Formula & Case & Theory & Remark & log10 of the equilibrium fractional coverage by the intact molecule at 250 °C, ignoring reactions \\
\hline
amorphous SiO2 with 4.1 OH per nm² & H2 adsorbed on a full inhibitor layer of (dimethylamino)trimethylsilane (bound by SiMe3(NMe2) + H* → SiC3H9* + C2H7N; 2.8 per nm²), 1.45 nm² cell, gas at 10 Pa & transition-state theory on optB88-vdW//r2SCAN+rVV10 & r2SCAN+rVV10 missed its lab check on layers' densities and losses; one patch of a glass that a learned potential made; the slab has a lower form & -6.4 \\